Computed values

With DFT (PBE), we obtain for cubic Mn3O4 (space group Fd-3m) (at 8 GPa) (remark: doubtful) a density of states within about 0.4 eV of the Fermi level of 0.668 states/eV per atom and a spin polarisation near the Fermi level of 34.94 %.
Calculations on RhCo (space group P-6m2) (+2% biaxial strain in the (0001) plane) with PET-OMat-S (machine-learned potential) (remark: without LO-TO splitting) yield a top optical phonon of 254 cm⁻¹.
Calculations on trigonal In3GaSe3S (space group P3m1) (+1.5% biaxial strain in the (0001) plane, other dimensions held) with PBE+D3(BJ) (remark: doubtful: the gap is so narrow that the bands may be inverted) yield a mean electron mass of 0.07 electron masses.
With DFT (PBEsol), we obtain for monoclinic ZrWAl6 (space group C2/m) (+2% biaxial strain in the (001) plane, other dimensions held) a density of states within about 0.2 eV of the Fermi level of 0.365 states/eV per atom, an energy relative to the unstrained cell of 11.54 meV/atom and a mean in-plane stress, positive in tension of 5.456 GPa.
With TASK, we obtain for tetragonal PbGeSi14 (space group P-42m) (+0.8% uniaxial strain along [001]) a theoretical smallest direct gap of 0.356 eV.
Calculations on TeSe5 (space group C2) with PBE+D3(BJ) (remark: doubtful: it relaxed to a cell whose proportions differ from the given one's by over 8%) yield a volume of 25.4 Å³ per atom.
Calculations on HfSi3O8 (space group Cmmm) with PET-OMat-S (machine-learned potential) yield a lowest optical phonon at the zone centre (negative if imaginary) of 43.92 cm⁻¹.
With PET-OMat-S (machine-learned potential), we obtain for TiCu (space group R-3m) an elastic constant C11 of 134.7 GPa, an elastic constant C12 of 87.72 GPa, an elastic constant C13 of 88.43 GPa, an elastic constant C33 of 214.8 GPa and an elastic constant C44 of 35.41 GPa.